r2SCAN gives orthorhombic Sn2SiC3 (space group Imm2, no. 44) an energy of formation of 0.41 eV per atom.
PBEsol predicts that cubic SrCaSn (space group F-43m, no. 216) has an energy of formation of -0.62 eV per atom.
mBEEF gives hexagonal VCrIr3Ni3 (space group P-6m2, no. 187) an energy of formation of -0.25 eV per atom.
PBEsol predicts that Cs3RbSe2 (space group P-4m2) has an energy of formation of -1.08 eV per atom.
PBEsol gives monoclinic LiHg2TlSeS3 (space group Cm, no. 8) an energy of formation of -0.42 eV per atom.
MACE-MPA-0 (machine-learned potential) predicts that tetragonal Cu3AgCl4 (space group I-42m, no. 121) has an energy of formation of -0.50 eV per atom.
r2SCAN predicts that tetragonal WRu2Ge (space group P4/mmm, no. 123) has an energy of formation of -0.08 eV per atom.
MACE-MPA-0+D3(BJ) (machine-learned potential) predicts that tetragonal NaAgGa2S4 (space group I-4, no. 82) has an energy of formation of -0.81 eV per atom.
PBEsol predicts that tetragonal Sc3Ag2Zn (space group P4/mmm, no. 123) has an energy of formation of -0.33 eV per atom.
HSE06 gives hexagonal ScTiAl6 (space group P-6m2, no. 187) an energy of formation of -0.38 eV per atom.
HSE06 predicts that trigonal Cu3CdZn2S6 (space group P3m1, no. 156) (remark: doubtful: it includes the strain energy of another functional's geometry) has an energy of formation of -0.41 eV per atom.
SevenNet-0 (machine-learned potential) predicts that SrRh3Zn2 (space group P6/mmm) has an energy of formation of -0.40 eV per atom.
r2SCAN gives Co3NiAl4 (space group Im-3m) an energy of formation of -0.58 eV per atom.
SG4 predicts that Ga5P4Sb (space group R3m) has an energy of formation of -0.26 eV per atom.
LDA gives orthorhombic Mg2MnHf3Ir6 (space group Immm, no. 71) (remark: doubtful: it includes the strain energy of another functional's geometry) an energy of formation of -0.69 eV per atom.
r²SCAN-L predicts that monoclinic Pt3TeS3Se2 (space group Cm, no. 8) (remark: doubtful: it includes the strain energy of another functional's geometry) has an energy of formation of -0.38 eV per atom.
PBEsol gives tetragonal SrBaSi (space group P4_2/mmc, no. 131) an energy of formation of -0.30 eV per atom.
r2SCAN predicts that tetragonal BaMgAsCl (space group P4/nmm, no. 129) has an energy of formation of -1.76 eV per atom.
HSE06 predicts that tetragonal BaHN (space group I4mm, no. 107) has an energy of formation of -0.65 eV per atom. Measurements on BaHN (Fm-3m) find a formation enthalpy of -225 kJ/mol, or -0.777 eV/atom (298 K).
LDA predicts that cubic MgAl3O (space group Pm-3m, no. 221) has an energy of formation of -0.43 eV per atom.
HSE06 predicts that orthorhombic Ta6Cu3Ag (space group Amm2, no. 38) has an energy of formation of 0.08 eV per atom.
rVV10 gives CoGe2I6 (space group C2/m) an energy of formation of -0.59 eV per atom.
SevenNet-0 (machine-learned potential) predicts that tetragonal KAuGe2 (space group P4/mmm, no. 123) has an energy of formation of 0.42 eV per atom.
OFR2 predicts that CuGaGe (space group F-43m) has an energy of formation of 0.01 eV per atom.